Simulation summary

Q: What does revPBE give for C15 ZrCo2 (Fd-3m)?
A: The magnetic moment is 0.4 Bohr magnetons per atom.

Task: estimate the PBE result for kagome CsTi3Bi5.
Answer: magnetic moment 0.0 Bohr magnetons per atom